Calculated properties

With DFT (r2SCAN), we obtain for Ir3Ni5 [Cmmm] an a-axis lattice constant of 7.109 Å, a unit cell dimension b of 7.359 Å, a lattice parameter c of 3.667 Å, a D_calc of 15.06 g/cm³ and a mean NN distance of 2.535 Å.

With PBEsol0, we obtain for In2Ga2B4AsP7 [P1, no. 1] (P1 order with 32% unlike pairs) (remark: doubtful: a label or description may not fit the structure that was computed) a calculated direct band gap of 1.666 eV.

Calculations on Sc2Zr3Co2 [C2/m, no. 12] (at 4.5 GPa) with hybrid DFT (HSE06) yield a volume of 18.7 A^3/atom.

With DFT-PBEsol, we obtain for PdHgF6 [R-3, no. 148] an effective mass of electrons of 3.05 m_e.